Calculated properties

formula & space group & case & functional & remark & computed E$_g$ (direct) [eV] \\
\hline
Janus SnSSe & P3m1 & sheet, 3 layers & HSE06@PBE & - & 1.716 \\
sodium gallium iodide Na$_4$GaI$_5$ & #12 & (100)-oriented surface, 19.7 Å slab & HISS & - & 3.952 \\
lithium palladium bromide Li$_2$PdBr$_6$ & #162 & 2D form, 1-layer & r2SCAN+D3(BJ) & - & 1.601 \\
Rb2SrSnTe4 & I-42m & (001) surface, 11.9 Å film & DFT (r2SCAN) & - & 1.361 \\
half-Heusler LuPtSb & F-43m & (110) surface, 11.4 Å film & HISS & - & 0.186 \\
yttrium molybdenum nitride YMoN$_3$ & #15 & (001)-oriented surface, 11.5 Å slab & DFT (r2SCAN) & - & 1.745 \\
Ga$_2$BN$_3$ & #44 & (100)-oriented surface, 4.4 Å slab & vdW-DF2 & - & 1.057 \\
In$_4$PAs$_3$ & #31 & (100)-oriented surface, 10.7 Å slab & hybrid DFT (HSE06) & - & 1.388 \\
Na$_2$CN$_2$ (disodium cyanamide) & #12 & (100)-oriented surface, 11.8 Å slab & rev-vdW-DF2 & - & 2.333 \\
cesium lead fluoride CsPb$_2$F$_5$ & #139 & (100)-oriented surface, 7.1 Å slab & hybrid DFT (HSE06) & doubtful: the cell's symmetry or starting geometry may have kept it from a lower structure & 3.410 \\
rubidium sodium lead arsenide RbNaPb$_2$As$_2$ & #156 & (11$\bar{2}$0)-oriented surface, 10.7 Å slab & hybrid DFT (HSE06) & - & 0.750 \\
NiO2 & R-3m & sheet, 4 layers & DFT (LDA) & - & 1.229 \\